Calculated properties

Q: What does RPBE give for the Mn atom at the [1-100]-axis symmetric tilt grain boundary on the (11-23) plane of hcp Ru (solute coverage of one atom per 0.83 nm²) (remark: the same calculation in r2SCAN missed its lab check)?
A: The segregation energy from a substitutional site in bulk Ru (negative if bound) (most stable site) is -0.40 eV.

Task: estimate the transition-state theory on rev-vdW-DF2//r2SCAN+rVV10 result for the etch step (*O)3SiF + HCl(g) → (*O)2SiClF + *OH (HCl breaking the Si-O back bond) on F-terminated α-cristobalite SiO2(101) (4.9 F nm⁻²) (1.63 nm² slab model) (remark: r2SCAN+rVV10 missed its lab check on barriers).
Answer: log10 of the rate of crossing the barrier in s⁻¹ (from the gas at 1 Torr, per free site, 25 °C) -18.4, log10 of the rate of crossing the barrier in s⁻¹ (from the gas at 1 Torr, per free site, 250 °C) -9.5, log10 of the rate of crossing the barrier in s⁻¹ (from the gas at 1 Torr, per free site, 600 °C) -4.7, log10 of the rate constant of crossing the barrier in s⁻¹ (from the adsorbed state, 25 °C) -12.8 and log10 of the rate constant of crossing the barrier in s⁻¹ (from the adsorbed state, 250 °C) -2.9